DFT results

According to PBEsol ΔSCF on r²SCAN+rVV10 geometries, a Si atom (bonded to 2 F, and to O of the surface) of intact adsorbed SiF2 on am-HfO2 with a surface OH concentration of 6.7 per nm² (surface coverage 0.84 nm⁻²) (remark: not checked against measurements; one small patch, and a learned potential made the glass) has a XPS chemical shift of Si 2p3/2 vs. Si bonded to 2 F in SiF2(g) of -3.55 eV.